Simulation summary

| Compound | Symmetry | Functional | Volume per atom [Å^3/atom] |
|---|---|---|---|
| InAlPAs | P3m1 | PBEsol | 24.1 |
| tetragonal InSc₂Mg | P4/mmm | r²SCAN | 22.5 |